Simulation summary

## corundum-type gallium oxide, S_O
DFT (r2SCAN) results
remark: this charge state isn't settled
S local moment for q = +5 (PAW sphere): 0.38 μ_B